Computed values

Task: estimate the DFT (r2SCAN) result for C on O's site with added H near the interface of amorphous SiO2 on amorphous InGaZnO4 (1.7 Å into the amorphous InGaZnO4 from interface 1) (remark: one site in one model; a metastable level in HSE06; the passivant doesn't stay bonded at the defect; includes a wider rearrangement of the stack; an unsure charge correction; the same calculation in HSE06 missed its lab check).
Answer: (+4/+3) charge transition level above the VBM of amorphous InGaZnO₄ 0.77 eV

Task: estimate the PBEsol (partly with r²SCAN force constants) + T-matrix and Boltzmann transport result for a substitutional Cu impurity at the B site in zinc-blende BP (charge -2, no free-carrier scattering, 1e20 defects/cm³) (remark: the same calculation in r2SCAN missed its lab check on dopants that give free carriers; from a small supercell, whose images affect the defect strongly).
Answer: average defect scattering rate of 1.5 THz phonons from mass contrast alone 0.12 ns⁻¹, average defect scattering rate of 2 THz phonons from mass contrast alone 0.43 ns⁻¹, average defect scattering rate of 3 THz phonons from mass contrast alone 3.0 ns⁻¹, average defect scattering rate of 4 THz phonons from mass contrast alone 18 ns⁻¹, average defect scattering rate of 6 THz phonons from mass contrast alone 180 ns⁻¹ and average defect scattering rate of 8 THz phonons from mass contrast alone 74 ns⁻¹

Task: estimate the binary-encounter-Bethe (BEB) theory on G0W0 levels//ωB97X-D3(BJ) result for gaseous IrCp(PMe3) (name: (cyclopentadienyl)(trimethylphosphine)iridium) (remark: not checked against measurements).
Answer: total EI cross section (8 eV) 1.07 Å², total EI cross section (10 eV) 3.13 Å², total EI cross section (12 eV) 5.45 Å², total EI cross section (15 eV) 9.68 Å², total EI cross section (20 eV) 17.4 Å² and total EI cross section (30 eV) 27.7 Å²

Task: estimate the r²SCAN on r²SCAN+rVV10 geometries result for the reaction Y-O + H2 → Y-H + H-O of one molecule with one Y-O bond in Y₂O₃ in non-crystalline form (a 2.28-Å bond chosen so that the product is low in energy, with 6 O on the attacked Y and 4 Y on the leaving O at 89°, 100° and 134° to the bond) (remark: barely checked against measurements; a learned potential made the glass; other bonds change too; probably about 0.2 eV too low, to judge by coupled cluster on molecules; the search is unsure in glasses with a metal; the attacked bond doesn't fully break).
Answer: relative TS energy ΔETS (w.r.t. the gas-phase reactant and guest-free glass) 0.69 eV and reaction barrier measured from the molecule's most stable state beside the bond 0.32 eV

Q: What does HSE06 on r²SCAN geometries give for a Zn atom (bonded to 3 O; 2.49 Å from the defect) at interstitial H (charge -1; as a hydroxyl; nearest metals Zn at 2.3 Å, Zn at 2.5 Å, Ga at 2.6 Å, Ga at 2.6 Å and Zn at 2.7 Å) in amorphous In-Ga-Zn oxide (In:Ga:Zn = 1:3:6) (remark: such values missed their lab check; a learned potential made the glass; it may ionize in a larger cell; metals trap two of the electrons, and in HSE06 such forms are almost never as stable as charge +1)?
A: The ⁶⁷Zn quadrupole coupling constant (C_Q) is -31.8 MHz.

Task: estimate the ωB97M-V//r²SCAN+rVV10 result for thiophene adsorbed on Si(111), with one H on each top Si atom (molecular adsorbate, areal density 0.87 nm⁻²) (remark: not checked against measurements).
Answer: adsorption energy (negative if bound) -0.38 eV

Task: estimate the PBEsol on HSE06 geometries result for La_Hf–F_O in HfSiO₄ [I4₁/amd] (charge -1, spin 1/2, about Cs symmetry, nucleus: O with 1 Si at 1.65 Å and 2 Hf at 2.08 to 2.27 Å, 1.65 Å from the atom with the most spin, mean of 2 alike) (remark: this charge is never the stable one).
Answer: isotropic hyperfine parameter a for ¹⁷O -54.6 MHz, ¹⁷O anisotropic HFCC A_aniso (A∥ = A_iso + 2A_aniso) -7.46 MHz, ¹⁷O quadrupolar coupling constant CQ 2.84 MHz and Voronoi atomic spin population ρ 0.058 electrons

Q: What does transition-state theory with Eckart tunneling on PBE0-D3(BJ)//ωB97X-D3(BJ) give for the abstraction Ga(C₂H₅)₃(g) + O(g) → Ga(CH₃CH)(C₂H₅)₂(g) + OH(g) (remark: in ωB97M-V at 300 °C it's limited by collisions, so only an upper bound; overstated, as the saddle lies below the reactants; the pair may be trapped as a complex)?
A: The common logarithm of the high-pressure limiting rate coefficient in cm³ molecule⁻¹ s⁻¹ at 100 °C is -9.2, the common logarithm of the high-pressure limiting rate coefficient in cm³ molecule⁻¹ s⁻¹ at 200 °C is -9.2, the common logarithm of the high-pressure limiting rate coefficient in cm³ molecule⁻¹ s⁻¹ at 300 °C is -9.1 and the common logarithm of the high-pressure limiting rate coefficient in cm³ molecule⁻¹ s⁻¹ at 400 °C is -9.1.

Task: estimate the r²SCAN-D4/SMD//B3LYP-D4 with no outer waters result for the aqueous conversion of [Zr(C6H12NO3)(OH)(H2O)] (distorted octahedral, singlet, ligand bound by 3 alcohol O and 1 amine N) to [Zr(C6H13NO3)(OH)2] (octahedral, singlet, ligand bound by 2 alcohol O, 1 alcohol OH and 1 amine N, protonated at coordinated alcohol O) (balanced by liquid water; ligand, in any protonation state: triethanolamine) (remark: not checked against measurements).
Answer: standard free energy change ΔG° at 25 °C -7.1 kJ/mol

Task: estimate the rev-vdW-DF2 result for the band of the symmetric Mo-O stretch of O bonded to Hf and Mo (one mode per cell) at the reacting site after the step O-H* + MoO2Cl2 → O-MoO2Cl* + HCl on hydroxyl-terminated monoclinic HfO₂(-111) with 2.3 terminal and 2.3 bridged OH per nm² (in-plane cell area of 1.3 nm²) (remark: not checked against measurements; the product may have lower forms).
Answer: IR intensity per cell from the dynamic dipole normal to the surface 56 km/mol

Q: What does PBEsol on HSE06 geometries give for Sc on La's site in hexagonal La2O3 [P-3m1] (charge -1, spin 1/2, about Cs symmetry, nucleus: La with 7 O at 2.34 to 2.84 Å, with the most spin) (remark: the cell is far too small for this state)?
A: The Voronoi atomic spin population ρ is 0.087 electrons.

Task: estimate the r²SCAN+rVV10 on rescaled rev-vdW-DF2 geometries result for a single Rh-for-Ti substitution 3.1 Å under the mixed Si–Ti termination of TiSi(210) (cell axes ordered b < c < a) (remark: the same calculation in rev-vdW-DF2 missed its lab check on pure metals).
Answer: Rh_Ti defect formation energy with chemical potentials from solid Rh and solid Ti 1.26 eV and segregation energy ΔE_seg referenced to a like site 5.1 Å beneath the surface (negative values favour this site) -0.05 eV

Task: estimate the hybrid DFT (HSE06) result for Sn_C–O_C in cubic diamond (C) (q = -1, S = 1/2, approximately C1 symmetry).
Answer: summed spin population Σρ(C) 0.91 electrons, summed spin population Σρ(O) 0.09 electrons and summed spin population Σρ(Sn) 0.01 electrons

Q: What does DFT (r2SCAN) give for an O atom (bonded to 2 In and 1 Ga; 2.91 Å from the defect) at an O vacancy with one H 2.2 Å away (charge -1; as H on metal; the missing O was bonded to 2 In and 2 Ga; the metals nearest to the vacant site are In at 1.5 Å, Zn at 1.7 Å, In at 2.3 Å, Ga at 2.8 Å and Ga at 3.7 Å) in non-crystalline In–Ga–Zn oxide with [In]:[Ga]:[Zn] = 4:2:3 (remark: not checked against measurements; a learned potential made the glass; metals trap two of the electrons, and in HSE06 such forms are almost never as stable as charge +1; without the cell's charged background, about 0.2 eV higher per unit of positive charge; with the core hole its sign may differ)?
A: The initial-state O 1s binding energy relative to the average for oxygen in the defect-free film is -0.29 eV and the initial-state O 1s core-level binding energy shift relative to the same atom in the defect-free structure is 0.15 eV.

Task: estimate the optB86b-vdW on r²SCAN geometries result for Zr_W in WSi₂ [I4/mmm] (remark: not checked against measurements; may not be converged with the cell's size).
Answer: Zr impurity formation energy, referenced to bulk Zr and bulk W 0.23 eV

Q: What does harmonic transition-state theory on RPBE//rev-vdW-DF2 give for the reaction Cu(hfac)(cod)* → Cu(cyclo[CCH2CH2CHCHCH2CH2CH])(hfac)* + H* on Al-terminated θ-CuAl2(001) (cod: 1,5-cyclooctadiene, hfac: hexafluoroacetylacetonate) (remark: a lower path, on which other bonds change too, may exist; it probably has a faster way to split)?
A: The log10 of the reaction probability per gas-surface collision at 300 °C is -12.0.